rev-vdW-DF2//r2SCAN+rVV10 gives tBuOH adsorbed on β-Si3N4(0001) with 6.0 NH2 and 6.0 NH per nm² (coverage 0.67 per nm², intact) (remark: not checked against measurements) an adsorption energy (negative if bound) of -0.52 eV.
r2SCAN+rVV10 gives an antipolar o-ZrO2 (100) film (Pbca, freestanding, 6 cation layers thick) (top and bottom surfaces each with 2 NH3 added per 27 Å², Miller indices of the 10.1 × 5.3 × 5.1 Å cell) (remark: not checked against measurements; sensitive to the arrangement of H; the k-mesh can miss a band edge) an electron affinity (from the bulk band edge, mean of both faces) of 0.30 eV.
r2SCAN ΔSCF on r2SCAN+rVV10 geometries gives an F atom (bonded to Si of the surface) of reacted NF3 (split into CH3F2N (with CH3 from the slab, with no bond to the surface) and F (on Si)) on α-cristobalite SiO2(101) slab with 4.9 Si-bound CH3 per nm² of surface (surface coverage 0.61 nm⁻²) (remark: its lab check passed, but had no case like this; other products may be lower) a core-level F 1s binding energy (from the vacuum level of the adsorbate-free surface, calibrated to one measured line) of 691.60 eV.
RPBE + harmonic transition-state theory on rescaled rev-vdW-DF2 geometries and vibrations predicts that O diffusion into the Al/Ni-terminated NiAl(110) surface (initial state: most stable surface site, final state: most stable subsurface site down to 2.15 Å, moving atom: the most weakly adsorbed of 7 O per cell (10.0 nm⁻²), others remain adsorbed) (remark: not checked against measurements; the saddle leads to a state with another adatom moved) has a log10 of the rate constant in s⁻¹ (200 °C) of -6.5, a log10 of the rate constant in s⁻¹ (300 °C) of -3.1 and a log10 of the rate constant in s⁻¹ (400 °C) of -0.7.
HISS gives an O vacancy near the interface of HfO2/SiO2 on the Si(001) substrate (0.5 Å into the amorphous SiO2 from interface 2, the first interface of SiO2 with HfO2, at a site bonded to 2 Hf + 1 Si, Fermi level at the VBM of Si, against O2 molecules) (remark: one site in one model; the defect moves or rebonds away from this site; not checked against measurements) a formation energy (charge +2) of 3.88 eV.
PBEsol on HSE06 geometries gives the Sn-C pair (Sn_Si–C_i) in diamond cubic Si (space group Fd-3m) (charge +1, spin 1/2, about Cs symmetry, nucleus: Si with 1 C at 1.82 Å and 3 Si at 2.34 to 2.40 Å, 1.82 Å from the atom with the most spin) (remark: sensitive to the k-mesh) a net spin on the atom (in its Voronoi cell) of 0.020 electrons.
transition-state theory on ωB97M-V//r2SCAN+rVV10 gives H2O adsorbed on a full inhibitor layer of ethanol (bound by EtOH + OH* → C2H5O* + H2O; 5.4 per nm²) on amorphous Al2O3 surface bearing 7.2 OH groups per nm² (1.11 nm² supercell, gas pressure 10 Pa) (remark: r2SCAN+rVV10 missed its lab check on layers' densities and losses; one patch of a glass that a learned potential made; the reference surface relaxed to a lower form; the slab has a lower form) a log10 of the equilibrium fractional coverage by the intact molecule, ignoring reactions (250 °C) of -4.3.
r2SCAN-D4//PBE0-D3(BJ) gives the gas-phase reaction Pt(MeCp)Me3 + HF → Pt(MeCp)Me2F + CH4 (remark: not checked against measurements; the barrier from the reactants' complex may be much higher) an activation enthalpy at 298 K (one step, from separated reactants) of 110.2 kJ/mol.
r2SCAN+rVV10 gives orthorhombic Pbca (antipolar) Hf0.5Zr0.5O2 doped with Y at a 6.25% cation-site fraction and O-deficient through 1.56% compensating and 3.12% uncompensated O-site vacancies (fully relaxed Hf15Zr15Y2O61 supercell, one special quasi-random structure) a mean Bader charge of Y of 2.19 e, a mean Bader charge of Hf of 2.67 e, a mean Bader charge of Zr of 2.58 e and a mean Bader charge of O of -1.36 e.
B2GP-PLYP-D3(BJ)//ωB97X-D3(BJ) gives the gas-phase dissociative ionization e⁻ + MoH2F3 → MoH2F2⁺ (rearranged) + F + 2 e⁻ (remark: not checked against measurements) a thermochemical threshold energy at 0 K of 13.26 eV.
LDA + Kubo-Greenwood on PBEsol geometries predicts that vacancies created by randomly removing Ti atoms in AlTi (space group P4/mmm) (c = 11.8/100 per lattice site, or 24% relative to Ti sites only, static ions, directional average) (remark: not checked against measurements; the lattice partly rebuilt itself on relaxing; a cell changed shape, which a film might not allow; not fully relaxed) has a residual resistivity of 201 μΩ cm and a residual resistivity per defect concentration of 17 μΩ cm per % of sites.
r2SCAN+rVV10//rev-vdW-DF2 predicts that the reaction TaH2(Cp)* → TaH2* + (Cp)* on N-terminated ε-TaN(10-11) (remark: the same calculation in rev-vdW-DF2 missed its lab check; a much lower path may exist; DFT didn't follow the whole path) has an activation barrier from the adsorbed reactant of 1.73 eV.